Calculated properties

Compound & Symmetry & System & Functional & Remark & Result \\
\hline
WMo & R3 & +0.5% uniaxial strain along [1-100] & DFT-PBE & - & density of electronic states g(E) within roughly 0.2 eV on either side of the Fermi level 0.423 states/eV per atom; elastic strain energy 0.260 meV/atom; σ_uniaxial (tensile > 0) 1.345 GPa \\
HfTaN2 & P-6m2 & - & DFT (LDA) & - & density of electronic states g(E) within roughly 0.2 eV on either side of the Fermi level 0.312 states/eV per atom; average vF 5.058 10⁵ m/s \\
1T-titanium(IV) selenide & - & - & LDA (VWN)+SOC & - & density of electronic states g(E) within roughly 0.2 eV on either side of the Fermi level 0.330 states/eV per atom; average vF 4.140 10⁵ m/s \\
Mo3Mn3Sn2 & Pm & - & DFT-r2SCAN & - & density of electronic states g(E) within roughly 0.2 eV on either side of the Fermi level 0.681 states/eV per atom \\
WZrS3Se & P3m1 & - & DFT-r2SCAN & - & density of electronic states g(E) within roughly 0.2 eV on either side of the Fermi level 0.267 states/eV per atom \\
Hf3Ge2 & P4/mbm & -3% equibiaxial strain in (110) & DFT-PBEsol & - & density of electronic states g(E) within roughly 0.2 eV on either side of the Fermi level 0.651 states/eV per atom; elastic strain energy 28.62 meV/atom; ⟨σ∥⟩ (tension positive) -8.590 GPa \\
RuRh & Pm-3m & - & DFT-PBEsol & - & density of electronic states g(E) within roughly 0.2 eV on either side of the Fermi level 2.063 states/eV per atom; average vF 2.962 10⁵ m/s; near-EF spin polarization -10.82 %; maximum local spin moment 0.288 μ_B; ΔE relative to the CuPt-type structure 505.9 meV/atom \\
AgCd2AlO4 & P2/m & - & DFT-PBE & doubtful & density of electronic states g(E) within roughly 0.2 eV on either side of the Fermi level 0.040 states/eV per atom \\
Zn2SeTe & P-6m2 & lattice fixed to that of Mn2SeTe & DFT-PBE & - & density of electronic states g(E) within roughly 0.2 eV on either side of the Fermi level 0.213 states/eV per atom; average vF 4.713 10⁵ m/s \\
FeNiB2 & Amm2 & - & DFT-PBEsol & - & density of electronic states g(E) within roughly 0.2 eV on either side of the Fermi level 0.456 states/eV per atom; average vF 3.009 10⁵ m/s; near-EF spin polarization 5.86 %; maximum local spin moment 0.946 μ_B \\
CuVS2 & P-3m1 & - & DFT-r2SCAN & not the ground state & density of electronic states g(E) within roughly 0.2 eV on either side of the Fermi level 0.662 states/eV per atom; average vF 1.566 10⁵ m/s; near-EF spin polarization 99.32 %; maximum local spin moment 1.815 μ_B \\
MnMoO4 & Cmmm & - & DFT (LDA) & - & density of electronic states g(E) within roughly 0.2 eV on either side of the Fermi level 0.502 states/eV per atom; near-EF spin polarization -45.47 %; maximum local spin moment 2.134 μ_B \\
GeSi3C4 & Pmm2 & -3% equibiaxial strain in (001) & r2SCAN+rVV10 & - & density of electronic states g(E) within roughly 0.2 eV on either side of the Fermi level 0.184 states/eV per atom; elastic strain energy 25.33 meV/atom; ⟨σ∥⟩ (tension positive) -12.63 GPa \\
NaLiFe2P2 & P4mm & - & revPBE & - & density of electronic states g(E) within roughly 0.2 eV on either side of the Fermi level 0.449 states/eV per atom \\
MgZn5Sb4 & P-42m & pressurized to 3 GPa & DFT (LDA) & doubtful & density of electronic states g(E) within roughly 0.2 eV on either side of the Fermi level 0.189 states/eV per atom \\
In2TeN & R-3m & - & DFT-PBE & - & density of electronic states g(E) within roughly 0.2 eV on either side of the Fermi level 0.385 states/eV per atom; average vF 7.075 10⁵ m/s \\
Au3In3N2Sb2 & P4mm & pressurized to 2 GPa & DFT (LDA) & - & density of electronic states g(E) within roughly 0.2 eV on either side of the Fermi level 0.417 states/eV per atom \\
Au (gold) & Im-3m & - & revPBE & - & density of electronic states g(E) within roughly 0.2 eV on either side of the Fermi level 0.279 states/eV per atom; average vF 14.18 10⁵ m/s \\
GeC (germanium carbide) & Cm & - & GFN1-xTB (tight binding) & - & density of electronic states g(E) within roughly 0.2 eV on either side of the Fermi level 0.169 states/eV per atom \\
CoAl3 & P-6m2 & - & DFT-r2SCAN & - & density of electronic states g(E) within roughly 0.2 eV on either side of the Fermi level 0.510 states/eV per atom; average vF 4.645 10⁵ m/s; near-EF spin polarization -12.88 %; maximum local spin moment 0.830 μ_B \\
Hf2TiVN4 & Cmmm & +2% biaxial strain in the (001) plane & RPBE & - & density of electronic states g(E) within roughly 0.2 eV on either side of the Fermi level 0.397 states/eV per atom; near-EF spin polarization -10.59 %; maximum local spin moment 1.429 μ_B \\
VWO5 & I4mm & - & DFT-r2SCAN & - & density of electronic states g(E) within roughly 0.2 eV on either side of the Fermi level 0.317 states/eV per atom \\
In2GaSeS3 & P3m1 & +4.5% uniaxial deformation along [11-20] & DFT (LDA) & - & density of electronic states g(E) within roughly 0.2 eV on either side of the Fermi level 0.415 states/eV per atom \\
Pt3Cd & Pm-3m & - & DFT-r2SCAN & - & density of electronic states g(E) within roughly 0.2 eV on either side of the Fermi level 0.930 states/eV per atom; average vF 4.222 10⁵ m/s \\
HfTaV2Si4 & Pmmm & - & PW91 & - & density of electronic states g(E) within roughly 0.2 eV on either side of the Fermi level 0.619 states/eV per atom \\
RbKAg2 & Fm-3m & at 2 GPa & LDA (VWN) & - & density of electronic states g(E) within roughly 0.2 eV on either side of the Fermi level 0.136 states/eV per atom \\
Ta3Ge2Si4 & Fmm2 & lattice fixed to that of W3Ge2Si4 & DFT-PBEsol & - & density of electronic states g(E) within roughly 0.2 eV on either side of the Fermi level 0.261 states/eV per atom \\
MoReS2Te2 & P-6m2 & pressurized to 3 GPa & PBE+D3(BJ) & - & density of electronic states g(E) within roughly 0.2 eV on either side of the Fermi level 0.411 states/eV per atom \\
AgAlTe2 (silver aluminum ditelluride) & P4/mmm & pressurized to 1 GPa & optB86b-vdW & - & density of electronic states g(E) within roughly 0.2 eV on either side of the Fermi level 0.420 states/eV per atom; average vF 8.168 10⁵ m/s \\
CdSnSSe & P4/mmm & - & DFT-r2SCAN & - & density of electronic states g(E) within roughly 0.2 eV on either side of the Fermi level 0.149 states/eV per atom \\
Pt2Ni2GeSi3 & Pm & (100) plane strained biaxially by +1.6%, remaining dimensions unchanged & DFT-PBE & - & density of electronic states g(E) within roughly 0.2 eV on either side of the Fermi level 0.373 states/eV per atom; ⟨σ∥⟩ (tension positive) 5.108 GPa \\
SrTi2ZrO6 & P4/mmm & at 4 GPa & DFT-PBE & - & density of electronic states g(E) within roughly 0.2 eV on either side of the Fermi level 0.505 states/eV per atom; near-EF spin polarization 6.66 % \\